## aluminum selenide (AlSe), two-dimensional (2D) nanosheet
GGA-PBE results
electron affinity: 3.8 eV

## C54 TiSi2 (Fddd), (001) surface, 8.5 Å film
vdW-DF-cx results
density of electronic states g(E) within roughly 0.2 eV on either side of the Fermi level: 0.735 states/eV per atom

## strontium copper oxide (SrCuO₂) (Cmcm), (0 0 1)-oriented surface, thickness t = 7.8 Å
PBE+D3(BJ) results
electron affinity: 3.3 eV

## Ag6InSn (Pmm2), Mg substituting for In, 1 in 4
PET-OMAD-S (machine-learned potential) results
substitutional energy: -0.8 eV

## manganese iron boride (MnFeB₈) (P2/m), (1 1 0)-oriented surface, thickness t = 5.0 Å
GGA-PBE results
computed bandgap energy: 0.0 eV

## V2MoO8, sheet
r²SCAN results
remark: doubtful
IP: 8.8 eV

## BrHfN (Pmmn), two-dimensional (2D) nanosheet, 2 ML
HSE06@PBE results
computed bandgap energy: 3.4 eV

## Li2AgSn (F-43m), (110) surface, 7.0 Å film
GGA-PBE results
density of electronic states g(E) within roughly 0.2 eV on either side of the Fermi level: 0.443 states/eV per atom